| crystal | symmetry | system | method | near-Fermi-level density of states (DOS, window half-width ≈ 0.2 eV) [states/eV per atom] |
|---|---|---|---|---|
| nickel gallium silicide (Ni2GaSi) | P6_3/mmc | fixed Ni2GaAl cell | LDA | 0.309 |